Calculated properties

wurtzite OZn (P63mc), Ag-on-Zn substitution paired with a Ga-on-Zn substitution (AgZn–GaZn), charge +1, spin 1/2, about C1 symmetry, nucleus: Zn with 4 O at 1.96 to 1.99 Å, 3.08 Å from the atom with the most spin by hybrid DFT (HSE06) (remark: the isotropic part lacks core polarization) => smallest-magnitude principal value of the ⁶⁷Zn hyperfine tensor -4.27 MHz, ⁶⁷Zn HFC tensor eigenvalue of intermediate magnitude -6.31 MHz, largest-magnitude principal value of the ⁶⁷Zn hyperfine tensor -6.74 MHz